We ran r2SCAN+rVV10 on Na substituting for Al (site 2 of 3) in FeAl6 [Cmcm] (1 in 24) and found that its density of states within about 0.4 eV of the Fermi level is 0.281 states/eV per atom.

When the Ta$_{\mathrm{Zr}}$ defect (14-fold site) in trigonal Zr$_{6}$FeSb$_{2}$ [P31m, trigonal] (1/18 substitution) is calculated with r2SCAN+SOC, the density of states within about 0.4 eV of the Fermi level is 0.867 states/eV per atom.